DFT results

Compound & Symmetry & Functional & Result \\
\hline
BaSn2VCl8 & P-1 & r²SCAN+U+rVV10 & conduction-band effective mass at 19° from [1−1−1] 0.72 m_0; conduction-band effective mass at 23° from [111] 2.1 m_0; conduction-band effective mass at 9° from [1−11] 4.4 m_0 \\
(NH4)3P3O6N3H3·H2O & P21 & r²SCAN+rVV10 & conduction-band effective mass at 5° from [101] 0.51 m_0; electron effective mass m_e* along the b direction 0.53 m_0; conduction-band effective mass at 2° from [10−1] 0.54 m_0 \\
C8H6Br4 & P-1 & r²SCAN+rVV10 & m_e* at 5° from b 1.4 m_0; electron mass in a direction 7° away from the perpendicular to the b–c plane 5.9 m_0 \\
SrO2 & P42/mnm & DFT (r2SCAN) & effective mass of conduction electrons within the a–b plane 0.58 m_0; electron effective mass along [001] 28 m_0 \\
Cs2RbAs & P63/mmc & r²SCAN+rVV10 & effective mass of conduction electrons within the a–b plane 0.22 m_0; electron effective mass along [001] 0.20 m_0 \\
FrHTe & Amm2 & r²SCAN+rVV10 & electron effective mass along a 0.094 m_0; electron effective mass along [001] 16 m_0; electron effective mass m_e* along the b direction 17 m_0 \\
LaCuMnSe3 & P21/m & DFT (r2SCAN) & electron effective mass along a direction 4° from [100] 0.39 m_0; electron effective mass m_e* along the b direction 0.58 m_0; electron effective mass at 4° from the normal to the ab plane 2.5 m_0 \\
CaBrCl & P3m1 & r²SCAN+rVV10 & effective mass of conduction electrons within the a–b plane 0.77 m_0; electron effective mass along [001] 1.8 m_0 \\
K3VO3Se & P21/m & DFT (r2SCAN) & electron effective mass m_e* along the b direction 4.8 m_0; electron effective mass along a direction 6° from [100] 6.7 m_0; electron effective mass at 6° from the normal to the ab plane 12 m_0 \\
Cs3ScS3 & C2/m & r²SCAN+rVV10 & electron mass in a direction 2° away from the perpendicular to the b–c plane 0.84 m_0; electron effective mass in a direction tilted 2 degrees from the c axis 2.3 m_0; electron effective mass m_e* along the b direction 4.1 m_0 \\
LiBa3RuO6 & R-3c & DFT (r2SCAN) & effective mass of conduction electrons within the a–b plane 10 m_0; electron effective mass along [001] 13 m_0 \\
C12H11NO3S2 & P-1 & r²SCAN+rVV10 & m_e* at 5° from b 0.72 m_0; electron effective mass along a direction 15° from [100] 3.2 m_0; electron effective mass at 7° from the normal to the ab plane 20 m_0 \\
NaMnAsO4 & Pnma & r²SCAN+U & electron effective mass along [001] 0.42 m_0; electron effective mass along a 0.45 m_0; electron effective mass m_e* along the b direction 0.45 m_0 \\
Ag2PO4 & P-1 & DFT (r2SCAN) & electron effective mass along a direction 16° from [100] 1.6 m_0; m_e* at 19° from b 3.4 m_0; electron effective mass at 8° from the normal to the ab plane 12 m_0 \\
Ag2W2O7 & P-1 & DFT (r2SCAN) & electron effective mass in a direction tilted 17 degrees from the c axis 0.40 m_0; electron mass in a direction 17° away from the perpendicular to the b–c plane 4.1 m_0; effective electron mass at 12° to the b* axis 21 m_0 \\
SrUP2S8 & P42/mbc & r²SCAN+rVV10 & electron effective mass along [001] 12 m_0 \\